DFT results

| formula | symmetry | case | theory | remark | C_Q(⁹¹Zr) [MHz] | net spin within the atom's Voronoi cell [electrons] |
|---|---|---|---|---|---|---|
| ZrSiO4 | I41/amd | F on O's site next to P on Si's site, charge +1, spin 1/2, about Cs symmetry, nucleus: Zr with 7 O at 2.11 to 2.27 Å and 1 F at 2.23 Å, 3.53 Å from the atom with the most spin | r2SCAN on HSE06 geometries | this charge is never the stable one | -25.4 | 0.015 |
| monoclinic ZrO2 | P21/c | C on O's site next to Mg on Zr's site, charge +1, spin 1/2, on the O site with 3 Zr at a mean 2.09 Å, about C1 symmetry, nucleus: Zr with 7 O at 2.10 to 2.20 Å, 3.36 Å from the atom with the most spin | PBEsol on HSE06 geometries | this charge is never the stable one | -29.9 | 0.013 |